Simulation summary

Ba2O6RuSn (P4/mmm) (+1% biaxial strain in the (001) plane) was studied in GGA-PBEsol, where its volume equals 13.4 Å³/atom.

Within PET-OMat-S (machine-learned potential), As2In4NP (Pm) (Pm order with 62% unlike pairs) is found to have a volume of 24.9 Å³/atom.

MoW (C2/m) (+1.5% uniaxial strain along [010]) was studied in PET-OMAD-S (machine-learned potential), where its volume equals 15.6 Å³/atom.

MgO4SrV (I4mm) was studied in GGA-PBE, where its volume equals 12.2 Å³/atom.